DFT results

When a Cl atom (bonded to 3 Ru of the surface; one of 3 alike) of reacted MoOCl4 (split into ClMoO (on Ru) and 3 × Cl (on Ru)) on pristine ruthenium (0001) substrate (adsorption density 0.99 nm⁻²) is calculated with PBEsol ΔSCF on r2SCAN+rVV10 geometries (remark: not checked against measurements; other products may be lower), the ΔBE(Cl 2p3/2) vs. Cl bonded to Mo in MoOCl4(g) (adsorbate-free surface work function Φ added) is -1.66 eV.

We ran HSE06 ΔSCF on r2SCAN+rVV10 geometries on a Cl atom (bonded to In of the surface; accepting an H bond from O) of reacted SiMe3Cl (split into C3H9Si (on O) and Cl (on In)) on amorphous InGaZnO4 surface with OH at an areal density of 6.9 nm⁻² (adsorption density 0.86 nm⁻²) (remark: not checked against measurements; one small patch, and a learned potential made the glass; the surface is metastable, as it has a lower form; other products may be lower) and found that its chemical shift ΔEb of the Cl 2p3/2 photoelectron line against Si-bonded Cl in trimethylsilyl chloride vapour is -1.69 eV.